DD-RSH-CAM predicts that O on Se's site in 2H-WSe2 (space group P63/mmc) has a distance between O and its nearest neighbor W in the 0 charge state of 2.06 angstrom and a displacement of O from the lattice site in charge state 0 of 0.65 angstrom.